Calculated properties

| crystal | space group | system | theory | remark | result |
|---|---|---|---|---|---|
| diamond cubic silicon | - | Te_Si-As_Si complex, global-minimum configuration found for each charge state | r2SCAN meta-GGA | the pair may not be bound; one charge would lose its carrier to a band | (2+/+) charge transition level above the VBM -0.13 eV; pressure dependence of the (+2/+1) level above EV, d(ET − EV)/dP -13 meV/GPa; pressure coefficient of EC − ε(+2/+1) -4 meV/GPa |
| wurtzite AlN | P63mc | Au on Al's site, charge 0, spin 1, about C1 symmetry, nucleus: Au with 4 N at 2.11 to 2.18 Å, part of the defect and with the most spin | DD-PBE0 on HSE06 geometries | - | atomic spin population (Voronoi partitioning) 0.628 electrons |
| clean GaN(101̄0) surface | - | C atom (bonded to O and Co) of intact adsorbed CoCp(CO)2, at a coverage of 1.01/nm² | r²SCAN ΔSCF on r²SCAN+rVV10 geometries | not checked against measurements; less sure, as electrons probably drifted into a level that the hole pulls down | core-level C 1s binding-energy shift (relative to C bonded to O and Co in gaseous CoCp(CO)2) -0.91 eV; final-state (screening) part of the C 1s shift (relative to C bonded to O and Co in gaseous CoCp(CO)2) -1.92 eV |
| c-boron nitride | - | V_N-Be_B complex, charge +1, spin 1/2, about C3v symmetry, nucleus: Be with 3 N at 1.60 Å, part of the defect, 2.85 Å from the atom with the most spin | DD-PBE0 on HSE06 geometries | - | isotropic ⁹Be HFCC a_iso -2.01 MHz; ⁹Be dipolar HFC constant A_dip (A∥ = A_iso + 2A_dip) -1.61 MHz; quadrupole interaction constant eQV_zz/h for ⁹Be 2.29 MHz; atomic spin population (Voronoi partitioning) 0.118 electrons |
| gas-phase protolysis Pt(MeCp)(CH3)3 + CH3C(O)OH → Pt(CH3C(O)O)(CH3)3 + MeCpH | - | MeCpH: 1-methylcyclopentadiene | r²SCAN-D4//ωB97X-D3(BJ) | the same calculation in ωB97M-V missed its lab check on transition metals' reaction enthalpies | H(products) − H(reactants) at 298 K 35.3 kJ/mol |
| decomposition of AlH₃(N(CH₃)₃)* into AlH₂(N(CH₃)₃)* and H* on Mo(110) with a preadsorbed I layer of 5.3 nm⁻² | - | A = 1.12 nm² | harmonic transition-state theory on RPBE//rev-vdW-DF2 | it may split as it lands; may be too fast, as any rise to the separated fragments isn't counted | log10 kf(200 °C) in s⁻¹ 10.9; log10 kf(300 °C) in s⁻¹ 11.4; log10 kf(400 °C) in s⁻¹ 11.7 |
| HfSi by thermal ALD from HfI₄ (first pulse), SiCl₄ (second pulse) and H₂ (third pulse) on the Si-terminated HfSi(210) surface (axes b < c < a) | - | doses: 10 Pa for 2 s then 100 Pa for 10 s then 100 Pa for 10 s, with 5 s purges | a mean-field microkinetic model on r²SCAN+rVV10//rev-vdW-DF2 (worse than guessing on published processes) | this model missed its lab check; some by-products' volatility is assumed; no growth of HfSi; that may be false, as this functional puts deposition too far uphill; not yet steady | net Hf GPC at 400 °C 0.00 atoms/nm²; net Si GPC at 400 °C 0.015 atoms/nm² |
| the aqueous oxidation of the Ge-Ge bond of Ge(GeH3)2(OH)-GeH3 (a cluster model of germanium) by H2O2 with F⁻ | - | 3 further explicit waters, etchant at 1 mol/L, its parts already together, multistep oxidation | r²SCAN-D4/SMD//B3LYP-D4 | this method missed its lab check; ωB97M-V's barriers for Ge and SiGe are far above those from measured etch rates | Gibbs energy of activation at 25 °C taken as the largest increase from the reactants or any preceding minimum 85.9 kJ/mol; log10 of the Eyring rate constant per bond (s⁻¹) at 25 °C and 1 M preassociated etchant -2.2 |
| initially pristine α-Al₂O₃(0001) after substitution of 2 Cl for each of 2.9 O atoms per nm² | - | reaction O(surface) + Cl2(g) → 2 Cl(surface) + 1/2 O2(g), cell area 1.37 nm² | HSE06//r²SCAN+rVV10 | not checked against measurements; a rebuilt layer, which a real surface needn't reach | ΔEr averaged over coverage from 0 to this value -0.95 eV |
| beta-silicon nitride | - | C_Si-B_Si complex, spin magnetic moments of 0 and 1 μB in charge states -1 and -2, respectively | DD-r²SCAN | the pair isn't bound at some charges; such values missed their lab check | vertical photoionization energy for electron emission from charge state -2 3.42 eV; vertical transition energy for radiative hole capture, initial charge state -2 3.53 eV |
| 0.5 ML O/W(110) in the (2×1) phase with O in threefold hollows | - | reaction H2O → OH* + H* (dissociative adsorption), surface supercell of 1.13 nm² | r²SCAN+rVV10 | not checked against measurements | adsorption energy before reaction, E(adsorbed) − E(separated) -0.74 eV; energy of reaction, from isolated reactants to product -0.48 eV; energy of reaction from isolated reactants to product, at the best site identified -1.85 eV |
| surface reaction HCOOH* → HCO* + OH* on Ru(101̄5) precovered with 1.8 (EtCp)/nm² | - | A = 1.69 nm² | r²SCAN+rVV10//rev-vdW-DF2 | the same calculation in rev-vdW-DF2 missed its lab check on clean surfaces' barriers; any barrier to entering the layer is left out | apparent activation energy relative to the gas-phase reactant -0.98 eV |
| α-quartz silicon dioxide | No. 154 | Naᵢ-C_Si complex, charge 0, spin 1/2, about C1 symmetry, nucleus: Si with 4 O at 1.61 to 1.62 Å, 2.9 Å from the atom with the most spin | DD-PBE0 on HSE06 geometries | - | atomic spin population (Voronoi partitioning) 0.017 electrons |
| bare In0.5Ga0.5As(110) | - | intact adsorbed RuO4, coverage 0.69 per nm² | r²SCAN on r²SCAN+rVV10 geometries | the alloy is an ordered stand-in; a bond of the surface opens | ΔE_vac (adsorbate-covered minus adsorbate-free surface) 0.03 eV |
| chlorine diffusion along the Σ=5 (001) twist boundary of face-centred cubic Cu | - | - | RPBE | the same calculation in r2SCAN missed its lab check; may depend on the cell's width | change in diffusion activation energy from bulk to boundary (direction of lowest activation energy) -0.44 eV; effective boundary activation energy with segregation, Qgb + E_seg, minus the bulk activation energy (lowest-Q direction) -1.26 eV |
| amorphous indium gallium oxide with an atomic In:Ga ratio of 1:1 | - | O atom (bonded to 1 In and 2 Ga; 3.43 Å from the defect) at interstitial H (charge -1; as a hydroxyl; nearest metals Ga at 2.6 Å, In at 2.6 Å, In at 2.6 Å, Ga at 3.1 Å and In at 3.2 Å) | LAK on r²SCAN geometries | such values missed their lab check; a learned potential made the glass; it may ionize in a larger cell; metals trap two of the electrons, and in HSE06 such forms are almost never as stable as charge +1; includes a lasting rearrangement of the glass | ¹⁷O C_Q 5.18 MHz |
| the gas-phase protolysis TaBr5 + CH3CH2OH → Ta(CH3CH2O)Br4 + HBr | - | - | transition-state theory with Eckart tunneling on ωB97M-V//ωB97X-D3(BJ) | this method missed its lab check on rates; overstated, as the saddle lies below the reactants | log₁₀ of the second-order rate constant (cm³ molecule⁻¹ s⁻¹) in the infinite-pressure limit at 100 °C -12.9; log₁₀ of the second-order rate constant (cm³ molecule⁻¹ s⁻¹) in the infinite-pressure limit at 200 °C -13.3; log₁₀ of the second-order rate constant (cm³ molecule⁻¹ s⁻¹) in the infinite-pressure limit at 300 °C -13.5; log₁₀ of the second-order rate constant (cm³ molecule⁻¹ s⁻¹) in the infinite-pressure limit at 400 °C -13.7 |
| 4H-silicon carbide | - | S_C-B_C complex, 4H polytype, charge 0, spin 1/2, on the hexagonal site of C and the quasi-cubic site of C, about C1 symmetry, nucleus: Si with 3 C at 1.84 Å and 1 S at 2.28 Å, with the most spin | DD-PBE0 on HSE06 geometries | probably depends on the cell's size; the isotropic part lacks core polarization | ²⁹Si isotropic hf coupling (Axx + Ayy + Azz)/3 -40.3 MHz; ²⁹Si anisotropic HFCC A_aniso (A∥ = A_iso + 2A_aniso) -25.8 MHz |
| InAlP₂ (space group P-4m2) in which Zn replaces 6.25% of the Al atoms (6.8×10²⁰ cm⁻³) | - | long-range-ordered alloy, regularly spaced neutral dopants, constrained to the pristine r2SCAN cell, no SO coupling | LAK on r²SCAN geometries | not checked against measurements | VBM position above EF in the charged, jellium-compensated undoped cell with the same hole count 0.199 eV |
| amorphous indium zinc oxide with an atomic In:Zn ratio of 1:5 | - | O atom (bonded to 4 Zn; 2.69 Å from the defect) at two interstitial H from a split H2 (charge 0; as one H on metal and a hydroxyl; the metals nearest to either H are Zn at 1.7 Å, Zn at 1.7 Å, Zn at 2.3 Å, Zn at 2.4 Å and Zn at 2.6 Å) | r2SCAN meta-GGA | not checked against measurements; a learned potential made the glass; with the core hole its sign may differ | initial-state O 1s core-level shift (CLS) from the mean O binding energy in the defect-free film -0.35 eV; O 1s binding energy shift without final-state effects, relative to the same atom in the absence of the defect -0.65 eV |
| a free-standing (101) film of 6 cation layers cut from tetragonal (P42/nmc) ZrO2 | - | indexed on a 3.6 × 3.6 × 5.2 Å cell, bare, doped with 1 N for O and 1 F for O per 45 Å² cell, dopants in the second cation layer | PBEsol on r²SCAN+rVV10 geometries | not checked against measurements | N solution energy with HF and NH₃ as sources and H₂O as sink 1.583 eV per N; doping-induced change in the vacuum level difference (dopant-side surface minus opposite surface) -0.53 eV |
| monoclinic hafnia | - | V_O-Y_Hf complex, at the O site with 3 Hf neighbors (average distance 2.08 Å), spin moment 0 μB in the -1 charge state and 1 μB in the -2 charge state | HISS | the pair isn't bound at some charges; from an extrapolated curve; such barriers missed their lab check, and real ones can be far lower | Marcus-theory energy barrier to electron capture, initial charge -1 0.11 eV |
| tetragonal germania | - | Si_Ge-Ga_Ge complex, charge 0, spin 1/2, about Cs symmetry, nucleus: Ge with 6 O at 1.88 to 1.93 Å, 4.29 Å from the atom with the most spin | PBEsol on HSE06 geometries | - | germanium-73 quadrupole coupling constant (QCC) 13.2 MHz; atomic spin population (Voronoi partitioning) -0.001 electrons |
| zinc-blende aluminum antimonide | - | Ba_Al defect | HSE06 hybrid DFT | not converged with the cell's size; spin-orbit coupling matters here, and is left out; not checked against measurements | (+/0) charge transition level above the VBM 0.36 eV; (+/0) charge transition level below the CBM 1.40 eV |